Compound, System, Method, Remark, NQCC C_Q for ¹⁷O [MHz], η_Q
amorphous ternary oxide containing indium and gallium in a mole ratio of 1 to 5, "O atom (bonded to 1 In and 3 Ga; 2.78 Å from the defect) at an O vacancy (charge 0; the missing O was bonded to 1 In and 2 Ga; nearest metals In at 1.5 Å, Ga at 1.8 Å, Ga at 2.5 Å, Ga at 3.4 Å and Ga at 3.7 Å)", DFT (r2SCAN), "such values missed their lab check; a learned potential made the glass; the sign means little, as η is near 1", 3.03, 0.92